Computed values

1. alpha-cristobalite SiO₂ (101) surface, single silanol coverage 4.9 /nm², reaction O-SiMe3* + H2O → O-H* + SiMe3(OH) (inhibitor's displacement; following O-H* + SiMe3(NMe2) → O-SiMe3* + HNMe2; the grafted Si is bonded to one O of the surface), periodic surface cell, 1.63 nm²: r2SCAN+rVV10 (remark: not checked against measurements) surface reaction barrier from the adsorbed reactant, E_act 1.68 eV, E_TS − E(separated reactants) 1.00 eV, reverse activation barrier measured from the adsorbed final state 1.43 eV
2. ZnGaInO₄ (No. 10), N–F defect pair (NO–FO), row-ordered Ga/Zn, charge state 0, at two O sites, one coordinated by 2 Ga (1.88–2.15 Å) and 2 Zn (1.97 Å), the other by 2 Ga (1.89–1.90 Å) and 2 Zn (1.99–2.34 Å): r²SCAN Bader charge of one Zn atom 1.6 Å from the defect center 1.30 e, Bader charge of one Ga atom 1.8 Å from the defect center 1.81 e, Bader charge of one O atom 2.5 Å from the defect center -1.30 e, Bader charge of one O atom 2.7 Å from the defect center -1.30 e, Bader charge of one Ga atom 2.7 Å from the defect center 1.96 e, Bader charge of one O atom 2.8 Å from the defect center -1.31 e
3. elementary step Rh(cyclo[C(CH₂)CHCHCHCH])(ads) → Rh(ads) + cyclo[C(CH₂)CHCHCHCH](ads) on the Rh(111) surface: harmonic transition-state theory on rev-vdW-DF2 (remark: this method missed its lab check on barriers; the saddle has no imaginary mode on a rigid slab) log10 of the rate constant of the forward reaction in s⁻¹ at 200 °C 8.7, log10 of the rate constant of the forward reaction in s⁻¹ at 300 °C 9.5, log10 of the rate constant of the forward reaction in s⁻¹ at 400 °C 10.0, log10 of the reverse rate constant in s⁻¹ at 300 °C, per site at unit coverages 9.4
4. Ru(Me-amd)(CO)2 adsorbed on Ru(10-11), Me-amd: N,N'-dimethylacetamidinate: r2SCAN+rVV10//rev-vdW-DF2 (remark: the same calculation in rev-vdW-DF2 missed its lab check) energy of formation from Ru(s), CH₄(g), NH₃(g), H₂O(g) and H₂(g) 5.17 eV
5. WCl₄(C₂H₄)⁺ + O + 2e⁻ channel in electron ionization of gaseous WOCl₄(C₂H₄): ωB97M-V//ωB97X-D3(BJ) (remark: not checked against measurements) thermodynamic threshold (T = 0 K) 13.66 eV
6. Si, O–C defect pair (Oᵢ–Cᵢ), charge +1, Cs symmetry, local vibrational mode: the 2nd highest of 4: r²SCAN kinetic energy distribution (KED) fraction for the C atom in the defect 0.71, fractional contribution to the mode kinetic energy from a Si neighbour 1.79 Å away from the C of the defect 0.19, fractional contribution to the mode kinetic energy from a Si neighbour 1.77 Å away from the O of the defect 0.08, vibration angle of the defect's C atom from a ⟨100⟩ direction 20 degrees
7. TS3 for In–Sb cleavage by HCl in the InSb cluster model InCl₂(H₂O)-SbH₂ in aqueous solution, 3 further explicit waters, etchant at 1 mol/L, its parts already together, a path on which the metal first binds the new group; at this point: In-Sb breaks: ωB97M-V/SMD//B3LYP-D4 In(central)–Sb(leaving) Wiberg index 0.10, IAO net charge q(In) of the central atom 1.19 e, partial charge on the leaving antimony from intrinsic atomic orbital analysis 0.36 e
8. an N dangling bond (backed by three Ga) near the interface of HfO2 on GaN(0001), 1.1 Å into the GaN from interface 2, the N face, (000-1), of GaN against HfO2, total charge 0, reaction: N• + H2 → N-H + H: RPBE (remark: one path at one site in one model; the released atom ends up bonded, not free; no saddle lies above both ends; not checked against measurements) reverse reaction barrier 0.90 eV
9. 4H-SiC (No. 186), P–F defect pair (PSi–FC), 4H polytype, charge +2, on the C site with 4 Si at 1.89 Å and the Si site with 4 C at 1.89 to 1.90 Å, atom: C with 1 P at 1.87 Å and 3 Si at 1.90 to 1.91 Å, 1.9 Å from the defect: r²SCAN ground-state Bader charge of C -2.42 e, C Bader charge variation ΔQ with respect to the perfect lattice 0.31 e
10. one Ti atom adsorbed on 2% biaxially tensile-strained free-standing pristine graphene: r2SCAN+rVV10 (remark: not checked against measurements; assumes that the spin changes freely) activation energy for penetration of the sheet from the site where it lands 6.45 eV
11. Cu(111) (clean surface), reaction HfCl4 → HfCl3* + Cl* at a full inhibitor layer of (dimethylamino)dimethyl(octyl)silane (bound by SiMe2(nOct)(NMe2) → SiC12H28N* + ½ H2; 1.3 per nm²), 1.48 nm² surface unit cell, gas-phase pressure of 10 Pa: transition-state theory on r2SCAN+rVV10 (remark: not checked against measurements; from a constrained structure, not a true saddle; the inhibitors move aside, over an unknown barrier; the top may be a constrained point on the way into the layer; with estimated vibrations) Arrhenius activation energy of the reaction from the adsorbed state at 250 °C 0.62 eV, log₁₀ of the Arrhenius prefactor for the surface reaction starting from the adsorbed state, in s⁻¹, at 250 °C 12.1, log10 of the first-order rate constant for reaction of the adsorbed species, in s⁻¹, at 250 °C 6.1, log10 of the back-reaction rate constant in s⁻¹ at 250 °C 1.3, lg(r_f / s⁻¹) per site, reverse reaction excluded, T = 250 °C -3.2
12. substitutional fluorine impurity (F_O) in amorphous In-Ga-Zn-O of composition In:Ga:Zn = 1:4:1, site: O, original bonds: O–Ga 1.81 Å, O–Ga 1.91 Å, O–In 2.12 Å: r²SCAN (remark: a learned potential made the glass; not checked against measurements; one site in one model; in a larger cell the conduction band may take its electrons) E_c − ε(1+/1−) -1.01 eV